First-principles data

According to PET-MAD-S 1.6 (machine-learned potential), Cr6Al2GaB6 (space group C2/m, monoclinic) (+2% biaxial strain in the (100) plane) has an energy relative to the unstrained cell of 10.78 meV/atom and a mean in-plane stress, positive in tension of 8.919 GPa.